| Crystal | Symmetry | Case | Method | Remark | Result |
|---|---|---|---|---|---|
| Rb5AgSb2 | R-3m | neutral Sb monovacancy, 32-atom cell, from the pure elements | MACE-MPA-0 (machine-learned potential) | - | defect formation energy 2.4 eV |
| TiV2Sn | P42/mmc | - | r2SCAN meta-GGA | - | density of states within about 0.4 eV of the Fermi level 1.343 states/eV per atom |
| MgRuO4 | P2/c | - | r2SCAN meta-GGA | - | lattice constant a 4.532 Å; lattice constant b 5.598 Å; lattice constant c 5.039 Å; density 4.924 g/cm³; mean distance to the nearest neighbour 1.885 Å; β of the conventional cell 92.22 ° |
| Ge8Se3STe4 | - | two-dimensional crystal | rMS-RPBEl | doubtful | ionization potential 4.0 eV |
| Sn3O4 | P21/c | Sn-site Te (3-fold site), 1 in 12 | DFT (PBEsol) | doubtful: it includes the strain energy of another functional's geometry | substitution energy 2.8 eV |
| TaNbW4 (11-20) | P-3m1 | 9.0 Å film | HSE06 hybrid DFT | - | density of states within about 0.2 eV of the Fermi level 0.542 states/eV per atom |
| CsPbAs (010) | R3m | 19.6 Å film | SG4 | - | electron affinity 2.2 eV |
| La2Sc (10-10) | R32 | 7.1 Å film | r2SCAN meta-GGA | - | mean distance to the nearest neighbour 3.362 Å; distance between the film's outermost nuclei 6.065 Å; shortest distance between two atoms 3.249 Å |